{"formula": "the reaction Mo((CH3)3CN)2* → Mo((CH3)3CN)* + (CH3)3CN* on Mo/N-terminated β-Mo2N(001)", "xc": "rev-vdW-DF2", "remark": "this method missed its lab check; the program warned about an electronic state", "ETS − EIS, with the adsorbed reactant as initial state [eV]": 1.78}
{"formula": "HfO2:(Y,P) in the polar Pca2₁ phase, on 3.12% and 3.12% of cation sites respectively", "case": "σ = 0, single SQS configuration, Hf30YPO64", "xc": "DFT-LDA", "remark": "not checked against measurements", "tr(ε∞)/3": 5.06}
{"formula": "the gas-phase ligand exchange SiH2(OCH3)2 + SiH4 → SiH3OCH3 + SiH3OCH3", "xc": "ωB97X-D3(BJ)", "r(Si–O) of the reacting bond in the first reactant [Å]": 1.64, "BO_Mayer(Si–O) of the reacting bond in reactant 1": 1.16, "q_Hirshfeld(Si) in the first reactant [e]": 0.44, "internuclear distance of the reacting Si–H bond in the second reactant [Å]": 1.48, "Mayer bond order of the second reactant's reacting silicon–hydrogen bond": 0.96, "net atomic charge of Si in the second reactant from Hirshfeld analysis [e]": 0.29}
{"formula": "amorphous In-Ga-Zn-O (In:Ga:Zn = 3:1:1)", "case": "O atom (bonded to 1 In and 2 Zn; 2.91 Å from the defect) at an O vacancy (charge +2; the missing O was bonded to 3 In and 1 Zn; nearest metals Zn at 2.1 Å, In at 2.3 Å, In at 2.4 Å, In at 2.6 Å and Ga at 3.8 Å)", "xc": "r2SCAN meta-GGA", "remark": "not checked against measurements; a learned potential made the glass; without the cell's charged background, about 0.2 eV higher per unit of positive charge; with the core hole its sign may differ", "ΔEB(O 1s, initial state) with respect to the pristine-film O average [eV]": -0.39, "O 1s binding energy shift without final-state effects, relative to the same atom in the absence of the defect [eV]": 0.27}
{"formula": "reaction CoO(iPr-amd)* → Co(iPr-amd)* + O* on Co(0001)", "case": "iPr-amd: N,N'-diisopropylacetamidinate", "xc": "optB88-vdW//rev-vdW-DF2", "remark": "the same calculation in rev-vdW-DF2 missed its lab check; the barrier may be far too high, as the path may not begin at the reactant's lowest pose", "ETS − EIS, with the adsorbed reactant as initial state [eV]": 0.67}
{"formula": "Ge(110), with one H on each top Ge atom, after replacing 8.8 H per nm² by Br", "case": "reaction H(surface) + HBr(g) → Br(surface) + H2(g), 1.36 nm² cell", "xc": "HSE06//r2SCAN+rVV10", "remark": "r2SCAN+rVV10 missed its lab check on metals; a rebuilt layer, which a real surface needn't reach", "average ΔE of reaction over the coverage range from zero to the present coverage [eV]": -0.36, "interval-averaged reaction energy (coverage from 6.6/nm² to the current coverage) [eV]": -0.08}
{"formula": "w-AlN", "case": "pair made of the hydrogen interstitial and titanium at the aluminum position, charge +1, spin 1/2, about Cs symmetry, nucleus: Al with 4 N at 1.88 to 1.90 Å, 3.21 Å from the atom with the most spin", "xc": "DD-PBE0 on HSE06 geometries", "remark": "this charge is never the stable one", "²⁷Al quadrupolar coupling constant [MHz]": -1.64, "site spin magnetisation (Voronoi-cell integration) [electrons]": 0.008}
{"formula": "layered hexagonal (held flat) ZnO with Se on 2.08% of the anion sites", "case": "Zn48O47Se periodic cell, no epitaxial constraint, relaxed lattice", "xc": "r2SCAN+rVV10", "average effective coordination number of Zn": 4.2, "mean bond length at Zn sites [Å]": 2.021, "average effective coordination number of O": 4.3, "mean bond length at O sites [Å]": 2.020, "average effective coordination number of Se": 4.9, "mean bond length at Se sites [Å]": 2.357}